Calculated properties

At the HISS + one-dimensional multiphonon theory with HSE06 coupling level, the V(Ga)-Sc(Ga) associate in wurtzite GaN (total magnetic moment 2 μB for q = +1 and 3 μB for q = 0) (remark: may be a broken-symmetry spin state; the spin is unsure; the pair isn't bound at some charges; other routes probably dominate; such values missed their lab check badly, and real capture can be far faster) shows a direct multiphonon capture cross-section at 300 K (hole capture at charge 0) of 8.8e-18 cm². At the HSE06 + one-dimensional multiphonon theory level, the point defect O(i) in α-Al2O3 (total magnetic moment 0 μB for q = 0 and 1 μB for q = -1) (remark: one charge is never the lowest (negative U); other routes probably dominate; such values missed their lab check badly, and real capture can be far faster) shows a direct multiphonon capture cross-section at 300 K (hole capture at charge -1) of 1e-18 cm², a direct multiphonon capture cross-section at 150 K (hole capture at charge -1) of 1.2e-18 cm², a direct multiphonon capture cross-section at 450 K (hole capture at charge -1) of 1.7e-18 cm², a direct multiphonon capture coefficient at 300 K (hole capture at charge -1) of 8.1e-12 cm³/s and an activation energy of the capture cross-section near 300 K (hole capture at charge -1) of 0.02 eV. At the HISS + one-dimensional multiphonon theory with HSE06 coupling level, the point defect Sb(N) in beta-Si3N4 (N site with Si coordination number 3 and average bond distance 1.74 Å, supercell moment 0 μB for charge -2, 1 μB for charge -3) (remark: it has rearranged away from the named sites; one charge is never the lowest (negative U); the repulsion is overstated; depends on where the coupling is taken; such values missed their lab check badly, and real capture can be far faster) shows a direct multiphonon capture cross-section at 300 K (electron capture at charge -2) of 7.6e-20 cm². According to HSE06 + one-dimensional multiphonon theory, the point defect Co(Hf) in monoclinic HfO2 [P21/c] (total spin moment of 3 μB in the +2 charge state and 2 μB in the +1 charge state, with a metastable structure in the +2 charge state) (remark: the same atoms are lower as another defect; the spin is unsure; the host also self-traps holes; from an extrapolated curve; such values missed their lab check badly, and real capture can be far faster) has a direct multiphonon capture cross-section at 300 K (hole capture at charge +1) of 2.7e-19 cm², a direct multiphonon capture cross-section at 150 K (hole capture at charge +1) of 8.7e-22 cm², a direct multiphonon capture cross-section at 450 K (hole capture at charge +1) of 3.5e-18 cm², a direct multiphonon capture coefficient at 300 K (hole capture at charge +1) of 1.8e-12 cm³/s and an activation energy of the capture cross-section near 300 K (hole capture at charge +1) of 0.18 eV. According to HISS + one-dimensional multiphonon theory with HSE06 coupling, N on O's site in InGaZnO4 [P2/m] (with its cations ordered, on the O site with 3 In + 1 Zn neighbours at a mean 2.12 Å, net spin 1 μB at charge +4 and 2 μB at charge +3, in a metastable form at charge +3) (remark: it has rearranged away from the named sites; one charge is never the lowest (negative U); an unsure charge correction; from an extrapolated curve; near or past the s-wave limit, so it only shows fast capture; such values missed their lab check badly, and real capture can be far faster) has a direct multiphonon capture cross-section at 300 K (electron capture at charge +4) of 1.7e-11 cm². According to r2SCAN + one-dimensional multiphonon theory with HSE06 coupling, the point defect S(O) in bixbyite In2O3 (total magnetic moment 1 μB for q = +1 and 0 μB for q = 0) (remark: one charge is never the lowest (negative U); the host also self-traps holes; from an extrapolated curve; such values missed their lab check badly, and real capture can be far faster) has a direct multiphonon capture cross-section at 300 K (hole capture at charge 0) of 1.3e-15 cm². At the DD-r2SCAN + one-dimensional multiphonon theory with HSE06 coupling level, the point defect V(Si) in sinoite (Si2N2O) (total spin moment of 0 μB in the 0 charge state and 1 μB in the -1 charge state, with a metastable structure in the -1 charge state) (remark: one charge is never the lowest (negative U); other routes probably dominate; such values missed their lab check badly, and real capture can be far faster) shows a direct multiphonon capture cross-section at 300 K (hole capture at charge -1) of 6.2e-23 cm². According to r2SCAN + one-dimensional multiphonon theory with HSE06 coupling, Mn on Zn's site in wurtzite ZnO [P63mc] (net spin 3 μB at charge +2 and 4 μB at charge +1) (remark: one charge would lose its carrier to a band; such values missed their lab check badly, and real capture can be far faster) has a direct multiphonon capture cross-section at 300 K (hole capture at charge +1) of 1.3e-22 cm².